First-principles data

formula  space group  method  remark  formation enthalpy [eV/atom]
TiTa3  Fm-3m, No. 225  PET-OMAD-S (machine-learned potential)  -  0.03
PbSnGe2F8  P1, No. 1  SevenNet-l3i5 (machine-learned potential)  doubtful: it includes the strain energy of another functional's geometry  -2.25